Simulation summary

amorphous ternary oxide containing indium and zinc in a mole ratio of 1 to 2, O atom (bonded to 1 In and 3 Zn; 3.13 Å from the defect) at an O vacancy (charge 0; the missing O was bonded to 1 In and 2 Zn; nearest metals Zn at 1.6 Å, Zn at 1.6 Å, In at 1.9 Å, Zn at 3.3 Å and Zn at 3.4 Å) by r²SCAN (remark: not checked against measurements; a learned potential made the glass; with the core hole its sign may differ) => O 1s binding energy shift in the initial-state approximation, relative to the O mean in the pristine film -0.13 eV, initial-state ΔBE(O 1s) vs. the same atom without the defect 0.02 eV
amorphous ternary oxide containing gallium and zinc in a mole ratio of 2 to 1, O atom (neighbours Ga at 1.87 Å (which has 4 O), Ga at 1.89 Å (4 O), Zn at 1.99 Å (4 O)), pristine structure from quench run 8 by r²SCAN (remark: not checked against measurements; a learned potential made the glass) => O 1s binding energy shift in the initial-state approximation, relative to the O mean in the pristine film 0.33 eV
amorphous ternary oxide containing indium and zinc in a mole ratio of 5 to 1, O atom (bonded to 3 In; to 4 In without the defect; 3.26 Å from the defect) at an O vacancy with one H 3.7 Å away (charge -1; as H on metal; the missing O was bonded to 3 In; the metals nearest to the vacant site are In at 1.9 Å, In at 2.0 Å, In at 2.4 Å, In at 2.7 Å and Zn at 4.0 Å) by r²SCAN (remark: not checked against measurements; a learned potential made the glass; the structure isn't a minimum in HSE06; it may ionize in a larger cell; metals trap two of the electrons, and in HSE06 such forms are almost never as stable as charge +1; without the cell's charged background, about 0.2 eV higher per unit of positive charge; with the core hole its sign may differ) => O 1s binding energy shift in the initial-state approximation, relative to the O mean in the pristine film -0.45 eV, initial-state ΔBE(O 1s) vs. the same atom without the defect -0.46 eV
amorphous ternary oxide containing indium and gallium in a mole ratio of 1 to 2, O atom (bonded to 3 Ga; 3.67 Å from the defect) at an O vacancy holding one H (charge -1; as H on metal; the missing O was bonded to 1 In and 3 Ga; nearest metals Ga at 1.7 Å, Ga at 1.9 Å, Ga at 2.2 Å, In at 2.5 Å and Ga at 3.4 Å) by r²SCAN (remark: not checked against measurements; a learned potential made the glass; it may ionize in a larger cell; metals trap two of the electrons, and in HSE06 such forms are almost never as stable as charge +1; without the cell's charged background, about 0.2 eV higher per unit of positive charge; with the core hole its sign may differ) => O 1s binding energy shift in the initial-state approximation, relative to the O mean in the pristine film -0.14 eV, initial-state ΔBE(O 1s) vs. the same atom without the defect -0.06 eV
amorphous ternary oxide containing indium and gallium in a mole ratio of 1 to 5, O atom (bonded to 1 In and 2 Ga; 3.01 Å from the defect) at an O vacancy holding one H (charge +1; as H on metal; the missing O was bonded to 4 Ga; nearest metals Ga at 1.9 Å, Ga at 2.1 Å, Ga at 2.5 Å, Ga at 2.7 Å and Ga at 3.0 Å) by r²SCAN (remark: not checked against measurements; a learned potential made the glass; the structure isn't a minimum in HSE06; includes a lasting rearrangement of the glass; without the cell's charged background, about 0.2 eV higher per unit of positive charge; with the core hole its sign may differ) => O 1s binding energy shift in the initial-state approximation, relative to the O mean in the pristine film -0.61 eV, initial-state ΔBE(O 1s) vs. the same atom without the defect -0.26 eV
amorphous In-Ga-Zn oxide (In:Ga:Zn = 3:1:2), O atom (bonded to 1 In, 1 Ga and 2 Zn; 3.33 Å from the defect) at interstitial H (charge +1; as a hydroxyl; nearest metals In at 2.4 Å, In at 2.4 Å, Ga at 2.4 Å, Zn at 2.6 Å and Zn at 3.2 Å) by r²SCAN (remark: not checked against measurements; a learned potential made the glass; without the cell's charged background, about 0.2 eV higher per unit of positive charge; with the core hole its sign may differ) => O 1s binding energy shift in the initial-state approximation, relative to the O mean in the pristine film 0.84 eV, initial-state ΔBE(O 1s) vs. the same atom without the defect 0.09 eV
non-crystalline In–Ga–Zn oxide with [In]:[Ga]:[Zn] = 1:3:6, O atom (neighbours Ga at 1.80 Å (which has 4 O), Zn at 1.91 Å (4 O), Zn at 1.92 Å (5 O); 3.78 Å from the defect) at an O vacancy (charge 0; the missing O was bonded to 2 Ga and 1 Zn; nearest metals Ga at 1.0 Å, Ga at 2.0 Å, Zn at 2.4 Å, Zn at 3.1 Å and Zn at 3.6 Å) by r²SCAN (remark: not checked against measurements; a learned potential made the glass; with the core hole its sign may differ) => O 1s binding energy shift in the initial-state approximation, relative to the O mean in the pristine film -0.24 eV, initial-state ΔBE(O 1s) vs. the same atom without the defect -0.70 eV
amorphous ternary oxide containing indium and gallium in a mole ratio of 3 to 1, O atom (bonded to 3 In and 1 Ga; to 2 In and 1 Ga without the defect; 2.61 Å from the defect) at an O vacancy holding two H (charge 0; as two H on metals; the missing O was bonded to 3 In and 1 Ga; nearest metals Ga at 2.1 Å, In at 2.2 Å, In at 2.2 Å, In at 2.3 Å and In at 3.6 Å) by r²SCAN (remark: not checked against measurements; a learned potential made the glass; with the core hole its sign may differ) => O 1s binding energy shift in the initial-state approximation, relative to the O mean in the pristine film -0.11 eV, initial-state ΔBE(O 1s) vs. the same atom without the defect 0.20 eV
non-crystalline In–Ga–Zn oxide with [In]:[Ga]:[Zn] = 1:1:4, O atom (bonded to 2 In and 2 Zn; 3.87 Å from the defect) at interstitial H (charge -1; as H on metal; nearest metals In at 1.8 Å, In at 2.1 Å, Zn at 2.2 Å, Zn at 2.4 Å and Zn at 3.2 Å) by r²SCAN (remark: not checked against measurements; a learned potential made the glass; usually not the lowest form at this charge; without the cell's charged background, about 0.2 eV higher per unit of positive charge; with the core hole its sign may differ) => O 1s binding energy shift in the initial-state approximation, relative to the O mean in the pristine film -0.05 eV, initial-state ΔBE(O 1s) vs. the same atom without the defect -0.07 eV
non-crystalline In–Ga–Zn oxide with [In]:[Ga]:[Zn] = 3:2:1, O atom (neighbours Zn at 1.89 Å (which has 4 O), In at 2.02 Å (4 O), In at 2.11 Å (5 O); 3.56 Å from the defect) at an O vacancy holding one H (charge +1; as H on metal; the missing O was bonded to 1 In, 2 Ga and 1 Zn; nearest metals Ga at 1.8 Å, In at 2.0 Å, Ga at 2.6 Å, Zn at 3.1 Å and Ga at 3.2 Å) by r²SCAN (remark: not checked against measurements; a learned potential made the glass; without the cell's charged background, about 0.2 eV higher per unit of positive charge; with the core hole its sign may differ) => O 1s binding energy shift in the initial-state approximation, relative to the O mean in the pristine film 0.13 eV, initial-state ΔBE(O 1s) vs. the same atom without the defect 0.34 eV
amorphous ternary oxide containing gallium and zinc in a mole ratio of 1 to 1, O atom (bonded to 2 Ga and 1 Zn; 2.84 Å from the defect) at an O vacancy (charge 0; the missing O was bonded to 2 Ga and 1 Zn; nearest metals Ga at 1.5 Å, Ga at 1.7 Å, Zn at 2.5 Å, Ga at 3.5 Å and Ga at 3.8 Å) by r²SCAN (remark: not checked against measurements; a learned potential made the glass; with the core hole its sign may differ) => O 1s binding energy shift in the initial-state approximation, relative to the O mean in the pristine film 0.17 eV, initial-state ΔBE(O 1s) vs. the same atom without the defect -0.02 eV
amorphous ternary oxide containing gallium and zinc in a mole ratio of 5 to 1, O atom (bonded to 3 Ga; 1.63 Å from the defect) at an O vacancy with two H 2.7 and 4.2 Å away (charge +2; as one H on metal and a hydroxyl; the missing O was bonded to 3 Ga; the metals nearest to the vacant site are Ga at 2.0 Å, Ga at 2.1 Å, Ga at 2.4 Å, Ga at 2.8 Å and Ga at 3.4 Å) by r²SCAN (remark: not checked against measurements; a learned potential made the glass; without the cell's charged background, about 0.2 eV higher per unit of positive charge; with the core hole its sign may differ) => O 1s binding energy shift in the initial-state approximation, relative to the O mean in the pristine film 0.79 eV, initial-state ΔBE(O 1s) vs. the same atom without the defect 0.29 eV
amorphous ternary oxide containing indium and zinc in a mole ratio of 1 to 3, O atom (bonded to 2 In and 2 Zn; 2.70 Å from the defect) at an O vacancy holding one H (charge -1; as H on metal; the missing O was bonded to 1 In and 3 Zn; nearest metals Zn at 1.3 Å, In at 2.0 Å, Zn at 2.1 Å, Zn at 2.3 Å and Zn at 3.1 Å) by r²SCAN (remark: not checked against measurements; a learned potential made the glass; it may ionize in a larger cell; metals trap two of the electrons, and in HSE06 such forms are almost never as stable as charge +1; without the cell's charged background, about 0.2 eV higher per unit of positive charge; with the core hole its sign may differ) => O 1s binding energy shift in the initial-state approximation, relative to the O mean in the pristine film 0.17 eV, initial-state ΔBE(O 1s) vs. the same atom without the defect 0.12 eV
amorphous ternary oxide containing gallium and zinc in a mole ratio of 1 to 2, O atom (of a hydroxyl; neighbours Ga at 1.94 Å (which has 3 O), Ga at 1.99 Å (5 O); H at 0.974 Å; 0.97 Å from the defect) at interstitial H (charge -1; as a hydroxyl; nearest metals Ga at 2.3 Å, Ga at 2.5 Å, Ga at 2.5 Å, Zn at 3.0 Å and Zn at 3.5 Å) by r²SCAN (remark: not checked against measurements; a learned potential made the glass; metals trap two of the electrons, and in HSE06 such forms are almost never as stable as charge +1; without the cell's charged background, about 0.2 eV higher per unit of positive charge; with the core hole its sign may differ) => O 1s binding energy shift in the initial-state approximation, relative to the O mean in the pristine film 0.04 eV, initial-state ΔBE(O 1s) vs. the same atom without the defect 0.61 eV
non-crystalline In–Ga–Zn oxide with [In]:[Ga]:[Zn] = 2:1:3, O atom (bonded to 2 In and 2 Zn; 2.54 Å from the defect) at interstitial H (charge -1; as H on metal; nearest metals In at 1.9 Å, In at 2.5 Å, In at 2.5 Å, Zn at 2.5 Å and Ga at 2.7 Å) by r²SCAN (remark: not checked against measurements; a learned potential made the glass; usually not the lowest form at this charge; without the cell's charged background, about 0.2 eV higher per unit of positive charge; with the core hole its sign may differ) => O 1s binding energy shift in the initial-state approximation, relative to the O mean in the pristine film -0.09 eV, initial-state ΔBE(O 1s) vs. the same atom without the defect -0.46 eV
amorphous ternary oxide containing indium and zinc in a mole ratio of 1 to 5, O atom (bonded to 1 In and 3 Zn; 3.95 Å from the defect) at an O vacancy holding two H (charge +2; as one H on metal and a hydroxyl; the missing O was bonded to 4 Zn; nearest metals Zn at 1.9 Å, Zn at 2.0 Å, Zn at 2.2 Å, Zn at 2.4 Å and Zn at 2.7 Å) by r²SCAN (remark: not checked against measurements; a learned potential made the glass; without the cell's charged background, about 0.2 eV higher per unit of positive charge; with the core hole its sign may differ) => O 1s binding energy shift in the initial-state approximation, relative to the O mean in the pristine film -0.04 eV, initial-state ΔBE(O 1s) vs. the same atom without the defect -0.02 eV
non-crystalline In–Ga–Zn oxide with [In]:[Ga]:[Zn] = 2:3:1, O atom (bonded to 1 In and 2 Ga; 3.41 Å from the defect) at an O vacancy holding two H (charge 0; as two H on metals; the missing O was bonded to 1 In and 2 Ga; nearest metals Ga at 1.8 Å, In at 2.2 Å, Ga at 2.4 Å, Ga at 3.4 Å and Ga at 3.8 Å) by r²SCAN (remark: not checked against measurements; a learned potential made the glass; with the core hole its sign may differ) => O 1s binding energy shift in the initial-state approximation, relative to the O mean in the pristine film 0.49 eV, initial-state ΔBE(O 1s) vs. the same atom without the defect 0.12 eV
InGaZnO4 in the amorphous state, O atom (bonded to 4 In; 3.90 Å from the defect) at an O vacancy holding one H (charge -1; as H on metal; the missing O was bonded to 3 In and 1 Zn; nearest metals In at 2.1 Å, In at 2.1 Å, In at 2.4 Å, Zn at 2.4 Å and Zn at 3.0 Å) by r²SCAN (remark: not checked against measurements; a learned potential made the glass; it may ionize in a larger cell; metals trap two of the electrons, and in HSE06 such forms are almost never as stable as charge +1; without the cell's charged background, about 0.2 eV higher per unit of positive charge; with the core hole its sign may differ) => O 1s binding energy shift in the initial-state approximation, relative to the O mean in the pristine film -0.38 eV, initial-state ΔBE(O 1s) vs. the same atom without the defect -0.02 eV
amorphous Ga-Zn oxide (Ga:Zn = 1:5), O atom (bonded to 4 Zn; 2.91 Å from the defect) at interstitial H (charge +1; as a hydroxyl; nearest metals Zn at 2.5 Å, Zn at 2.6 Å, Zn at 2.6 Å, Zn at 2.7 Å and Zn at 2.7 Å) by r²SCAN (remark: not checked against measurements; a learned potential made the glass; includes a lasting rearrangement of the glass; without the cell's charged background, about 0.2 eV higher per unit of positive charge; with the core hole its sign may differ) => O 1s binding energy shift in the initial-state approximation, relative to the O mean in the pristine film 0.29 eV, initial-state ΔBE(O 1s) vs. the same atom without the defect 0.32 eV
non-crystalline In–Ga–Zn oxide with [In]:[Ga]:[Zn] = 2:1:2, O atom (bonded to 3 In and 1 Ga; 3.67 Å from the defect) at an O vacancy with one H 2.1 Å away (charge -1; as H on metal; the missing O was bonded to 3 In and 1 Zn; the metals nearest to the vacant site are Zn at 1.7 Å, In at 1.7 Å, In at 2.1 Å, In at 2.6 Å and Zn at 3.6 Å) by r²SCAN (remark: not checked against measurements; a learned potential made the glass; it may ionize in a larger cell; metals trap two of the electrons, and in HSE06 such forms are almost never as stable as charge +1; without the cell's charged background, about 0.2 eV higher per unit of positive charge; with the core hole its sign may differ) => O 1s binding energy shift in the initial-state approximation, relative to the O mean in the pristine film 0.56 eV, initial-state ΔBE(O 1s) vs. the same atom without the defect -0.17 eV
amorphous ternary oxide containing indium and gallium in a mole ratio of 2 to 1, O atom (bonded to 3 In and 1 Ga; 2.56 Å from the defect) at an O vacancy holding one H (charge +1; as H on metal; the missing O was bonded to 4 In; nearest metals In at 2.2 Å, In at 2.2 Å, In at 2.5 Å, In at 2.6 Å and Ga at 3.6 Å) by r²SCAN (remark: not checked against measurements; a learned potential made the glass; without the cell's charged background, about 0.2 eV higher per unit of positive charge; with the core hole its sign may differ) => O 1s binding energy shift in the initial-state approximation, relative to the O mean in the pristine film 0.46 eV, initial-state ΔBE(O 1s) vs. the same atom without the defect 0.37 eV
Ga2O3 in the amorphous state, O atom (bonded to 3 Ga; 2.08 Å from the defect) at an O vacancy with one H 2.1 Å away (charge -1; as H on metal; the missing O was bonded to 3 Ga; the metals nearest to the vacant site are Ga at 1.4 Å, Ga at 1.6 Å, Ga at 2.2 Å, Ga at 3.2 Å and Ga at 3.6 Å) by r²SCAN (remark: not checked against measurements; a learned potential made the glass; metals trap two of the electrons; without the cell's charged background, about 0.2 eV higher per unit of positive charge; with the core hole its sign may differ) => O 1s binding energy shift in the initial-state approximation, relative to the O mean in the pristine film 0.44 eV, initial-state ΔBE(O 1s) vs. the same atom without the defect 0.31 eV
non-crystalline In–Ga–Zn oxide with [In]:[Ga]:[Zn] = 4:1:1, O atom (bonded to 3 In and 1 Zn; 3.98 Å from the defect) at interstitial H (charge -1; as a hydroxyl; nearest metals Ga at 2.5 Å, Ga at 2.5 Å, In at 2.6 Å, In at 2.7 Å and In at 2.8 Å) by r²SCAN (remark: not checked against measurements; a learned potential made the glass; the structure isn't a minimum in HSE06; metals trap two of the electrons, and in HSE06 such forms are almost never as stable as charge +1; without the cell's charged background, about 0.2 eV higher per unit of positive charge; with the core hole its sign may differ) => O 1s binding energy shift in the initial-state approximation, relative to the O mean in the pristine film -0.04 eV, initial-state ΔBE(O 1s) vs. the same atom without the defect 0.13 eV
non-crystalline In–Ga–Zn oxide with [In]:[Ga]:[Zn] = 3:1:1, O atom (bonded to 2 In and 1 Ga; 3.43 Å from the defect) at interstitial H (charge -1; as H on metal; nearest metals In at 1.8 Å, In at 2.0 Å, Ga at 3.2 Å, Zn at 3.3 Å and Ga at 3.5 Å) by r²SCAN (remark: not checked against measurements; a learned potential made the glass; usually not the lowest form at this charge; without the cell's charged background, about 0.2 eV higher per unit of positive charge; with the core hole its sign may differ) => O 1s binding energy shift in the initial-state approximation, relative to the O mean in the pristine film -0.11 eV, initial-state ΔBE(O 1s) vs. the same atom without the defect -0.01 eV